First-principles data

compound; case; functional; remark; result
the gas-phase reaction WOI4 → WOI3 + I; -; a collision-limit estimate on r2SCAN-D4//PBE0-D3(BJ); not checked against measurements; "log10 of an upper bound on the high-pressure rate constant in s⁻¹ at 200 °C 3.5; log10 of an upper bound on the high-pressure rate constant in s⁻¹ at 300 °C 6.0; log10 of an upper bound on the high-pressure rate constant in s⁻¹ at 400 °C 7.7"
the reaction MoCl* → Mo* + Cl* on Mo(110) precovered with 6.2 I per nm²; 1.12 nm² cell; rev-vdW-DF2; this method puts whole depositions too far uphill; ΔE of reaction with adsorbates at infinite separation -0.27 eV
amorphous In-Ga-Zn oxide (In:Ga:Zn = 3:2:1); "O atom (bonded to 1 In and 2 Ga; 2.52 Å from the defect) at an O vacancy (charge +2; the missing O was bonded to 2 In and 2 Ga; nearest metals In at 2.2 Å, Ga at 2.2 Å, Ga at 2.3 Å, In at 2.4 Å and In at 3.0 Å)"; r2SCAN; "not checked against measurements; a learned potential made the glass; includes a lasting rearrangement of the glass; without the cell's charged background, about 0.2 eV higher per unit of positive charge; with the core hole its sign may differ"; "ΔEB(O 1s, initial state) with respect to the pristine-film O average 0.08 eV; change in the atom's initial-state O 1s binding energy on introducing the defect 0.22 eV"
clean Si(001)-(2×1); reaction Sb (adatom) + Si (top layer) → Sb (top layer) + Si (adatom) (an adatom's exchange into the top layer), surface supercell of 2.36 nm²; r2SCAN+rVV10; "not checked against measurements; a bare dimer is flat rather than buckled in some state; its electronic state is in doubt; other bonds change too"; "activation energy Ea 1.77 eV; reverse barrier 1.58 eV"
reconstructed bare β-Ga2O3(010) after substitution of Br for O (5.1 O sites per nm², 2 Br per site); reaction O(surface) + 2 HBr(g) → 2 Br(surface) + H2O(g), cell area 1.37 nm²; rev-vdW-DF2//r2SCAN+rVV10; "not checked against measurements; a rebuilt layer, which a real surface needn't reach"; "avg. reaction energy, zero to current coverage -1.83 eV; avg. reaction energy, initial coverage 2.9 nm⁻², final coverage as stated -1.06 eV"
Se(SiH3)⁻ + H dissociation channel of electron attachment to an isolated SeH(SiH3) molecule; -; PBE0-D3(BJ)//ωB97X-D3(BJ); not checked against measurements; reaction threshold energy from thermochemistry at 0 K 0.57 eV
a stack of HfSiO4 on Si(001); interface 2, the lower (001) face of Si against HfSiO4; r2SCAN; "one small model of the interface; the same calculation in HSE06 missed its lab check"; "valence band edge of Si relative to that of amorphous HfSiO4 2.79 eV; conduction band minimum of amorphous HfSiO4 relative to the Si conduction band minimum 1.20 eV"
the gas-phase dissociation NbF4(NCO)⁺ → NbF3(NCO) + F⁺; -; ωB97M-V//ωB97X-D3(BJ); not checked against measurements; reaction energy for dissociation at 0 K 11.82 eV
gas-phase reaction GaBr3(NCMe) → GaBr3 + MeCN; NCMe: acetonitrile; a collision-limit estimate on CCSD(T)//PBE0-D3(BJ); not checked against measurements; "log10 of an upper bound on the high-pressure rate constant in s⁻¹ at 200 °C 8.6; log10 of an upper bound on the high-pressure rate constant in s⁻¹ at 300 °C 10.2; log10 of an upper bound on the high-pressure rate constant in s⁻¹ at 400 °C 11.3"
one F atom replacing one O atom in a-In2O3; EF = EC, relative to ½F2 and ½O2, O site with In neighbors at 2.12, 2.13, 2.26 and 2.36 Å in the pristine host; DD-PBE0; "a learned potential made the glass; not checked against measurements; one site in one model"; "energy required to form the defect in charge state +1 -1.09 eV; energy required to form the defect in charge state -1 2.05 eV"
isolated W adatom on a monolayer of Mo grown pseudomorphically on W(110); -; PBEsol; "the same calculation in r2SCAN+rVV10 missed its lab check on metal adatoms; the added element's arrangement is assumed"; adsorption energy referenced to the isolated gas-phase atom (negative if bound) -7.310 eV
monoclinic hafnium dioxide; Ru_i, lowest-energy configuration for each charge state; DD-r2SCAN; not checked against measurements; "transition level ε(+1/0) measured from the VBM 4.48 eV; pressure dependence of the (+1/0) level above EV, d(ET − EV)/dP 14 meV/GPa; d[EC − ε(+1/0)]/dP -6 meV/GPa"
reaction Ti(N(CH3)2)3Cp(g) + Al(C2H5)3(g) → TiAl(s) + 7 C2H4(g) + 3 HCN(g) + 7/2 H2(g); -; optB88-vdW//rev-vdW-DF2; this method missed its lab check, putting depositions too far uphill; "ΔE_elec of reaction 11.42 eV; reaction free energy at 200 °C with each gas at 1 bar 2.14 eV; reaction free energy at 300 °C with each gas at 1 bar 0.48 eV; reaction free energy at 400 °C with each gas at 1 bar -1.16 eV"
yttrium-doped ZrO2, monoclinic P21/c polymorph, 6.25% cation-site substitution, 1.56% of O sites vacant as compensation; on a (001) polar-phase template at -1% epitaxial strain, in its own energetically favored orientation, one Zr30Y2O63 quasirandom configuration; PBEsol; not checked against measurements; "pseudocubic lattice parameter, shortest axis 5.015 Å; pseudocubic lattice parameter bpc, with apc ≤ bpc ≤ cpc 5.213 Å; longest pseudocubic axis 5.356 Å"
Hf0.5Zr0.5O2 (polar orthorhombic Pca2₁) doped with Ga on 6.25% of the cation sublattice and charge-balanced by vacancies on 1.56% of O sites; film orientation (001), -3% biaxial strain, Hf15Zr15Ga2O63 simulation cell, one quasi-random structure; PBEsol; not checked against measurements; "εr^S (static, mean) 24.1; film k value (static, out-of-plane, fixed strain) 29.1; ε∞ (mean) 5.29; static k value along the long a-axis at fixed strain 19.8; static dielectric constant along b at fixed strain 23.5; static dielectric constant along the polar c axis at fixed strain 29.1"
AlN:Ca,Ta (25 and 12.5 cat%, respectively), layered hexagonal structure with the layers fixed flat; 0 GPa, Al30Ca12Ta6N48 quasirandom supercell, single configuration; r2SCAN+rVV10; -; "N effective coordination number 4.0; mean bond length around N 2.018 Å"